DFT results

bare Cu(111), surface Cu atom (bonded to 12 Cu; 2.0 Å below the surface's top heavy atom; one of 16 alike); r2SCAN on r2SCAN+rVV10 geometries; Bader charge of Cu (ground state) 0.03 e; Bader charge of Cu (with the core hole, counting its charge) 0.56 e